At the LAK on r²SCAN geometries level, an O atom (bonded to 2 Ga and 1 Zn; 3.36 Å from the defect) at an O vacancy holding one H (charge -1; as H on metal; the missing O was bonded to 1 In, 1 Ga and 1 Zn; nearest metals Ga at 1.6 Å, Zn at 1.7 Å, In at 2.5 Å, Zn at 3.2 Å and Ga at 3.2 Å) in amorphous In-Ga-Zn oxide (In:Ga:Zn = 1:2:1) (remark: such values missed their lab check; a learned potential made the glass; metals trap two of the electrons, and in HSE06 such forms are almost never as stable as charge +1) shows a quadrupole coupling C_Q of ¹⁷O of 6.09 MHz.

At the HSE06 on r²SCAN geometries level, anatase TiO2 (I41/amd) with Si/(Si+Ti) = 6.25% (1.8×10²¹ cm⁻³) (periodic array of neutral dopants, at the undoped r2SCAN lattice, no spin-orbit coupling) (remark: this method missed its lab check; other states lie between the host-like edges) shows a calculated change in the band gap on doping (between the host-like band edges) of 0.017 eV.

At the DFT (r2SCAN) level, C substituting for O in hexagonal La2O3 (net spin 2 μB at charge 0 and 1 μB at charge -1) (remark: such energies were too low in their lab check) shows a vertical emission energy if radiative (electron capture at charge 0) of 1.22 eV and a vertical photoionization energy (electron release from charge -1) of 2.61 eV.

According to RPBE//rev-vdW-DF2, the reaction AlHCl2* → AlHCl* + Cl* on Al/Ru-terminated RuAl(110) has an activation barrier from the adsorbed reactant of 0.18 eV and an energy of the transition state relative to the gas-phase reactant of -1.95 eV.

At the optB88-vdW//rev-vdW-DF2 level, breakdown of CHCHCHCHCCH already adsorbed on Hf/N-terminated HfN(100) into CHCHCHCH* and CHC* (remark: not checked against measurements) shows a reaction energy (each species adsorbed separately) of 0.53 eV.

According to PBEsol on HSE06 geometries, In substituting for Zr in monoclinic ZrO2 (charge 0, spin 1/2, about C1 symmetry, nucleus: O with 2 Zr at 2.09 to 2.13 Å and 1 O at 2.33 Å, with the most spin) (remark: a lower, rearranged state exists) has an isotropic ¹⁷O hyperfine coupling a of -25.8 MHz, an axial ¹⁷O hyperfine coupling b (A∥ = a + 2b) of -74.6 MHz, a quadrupole coupling eQVzz/h of ¹⁷O of -8.66 MHz and a net spin on the atom (in its Voronoi cell) of 0.495 electrons.

According to hybrid DFT (HSE06), Ga substituting for Ge in argutite (GeO2) (charge 0, spin 1/2, about Cs symmetry, nucleus: O with 2 Ge at 1.84 to 1.86 Å and 1 Ga at 1.95 Å, 2.75 Å from the atom with the most spin, mean of 2 alike) has an isotropic ¹⁷O hyperfine coupling a of -2.75 MHz, an axial ¹⁷O hyperfine coupling b (A∥ = a + 2b) of -4.03 MHz, a quadrupole coupling eQVzz/h of ¹⁷O of 7.27 MHz, a field-gradient asymmetry η of 0.25, a net spin on the atom (in its Voronoi cell) of 0.020 electrons and a net s spin on the atom (in its PAW sphere) of 0.001 electrons.

According to HSE06 ΔSCF on r²SCAN geometries, an O atom (neighbours Zn at 1.98 Å (which has 4 O), In at 2.11 Å (6 O), In at 2.18 Å (6 O), In at 2.19 Å (5 O); 2.28 Å from the defect) at an O vacancy (charge +2; the missing O was bonded to 3 In and 1 Zn; nearest metals In at 2.2 Å, In at 2.4 Å, In at 2.4 Å, Zn at 2.9 Å and Ga at 3.5 Å) in amorphous In-Ga-Zn oxide (In:Ga:Zn = 2:1:1) (remark: not checked against measurements; a learned potential made the glass; includes a lasting rearrangement of the glass; without the cell's charged background, about 0.2 eV higher per unit of positive charge) has a core-level O 1s binding-energy shift (relative to its element's mean in the defect-free film) of 0.16 eV.

According to CCSD(T)//ωB97X-D3(BJ), gaseous dmap (name: 1-dimethylamino-2-propoxyl radical) (remark: not checked against measurements) has an adiabatic ionization energy (the cation is rearranged) of 4.25 eV.

According to r²SCAN with semicore states, a Zn atom (bonded to 5 O at 1.99 to 2.14 Å) in amorphous oxide of Ga and Zn in the atomic ratio 1:5 (defect-free, quenched sample 5) (remark: such values missed their lab check; a learned potential made the glass) has a quadrupole coupling C_Q of ⁶⁷Zn of 20.4 MHz.

At the hybrid DFT (HSE06) level, Os substituting for Ti in tetragonal TiSrO3 (charge 0, spin 1, about C1 symmetry, nucleus: Os with 6 O at 1.93 to 2.00 Å, part of the defect and with the most spin) (remark: transition-metal guests' couplings missed their lab check; much of the isotropic part may be the PAW potential's error; the PAW potential made test molecules' isotropic parts too large; some of the distortion may be the host's own; the orbital term is left out, and may be large; the isotropic part lacks core polarization; in a test radical the isotropic part was over 25% off the all-electron value) shows a principal ¹⁸⁹Os hyperfine value (smallest in size) of -254 MHz, a principal ¹⁸⁹Os hyperfine value (middle in size) of -371 MHz and a principal ¹⁸⁹Os hyperfine value (largest in size) of -371 MHz.

According to r²SCAN with semicore states, an O atom (bonded to 1 In, 1 Ga and 2 Zn at 1.93 to 2.27 Å) in amorphous In-Ga-Zn oxide (In:Ga:Zn = 5:1:3) (defect-free, quenched sample 5) (remark: such values missed their lab check; a learned potential made the glass) has a quadrupole coupling C_Q of ¹⁷O of 2.19 MHz.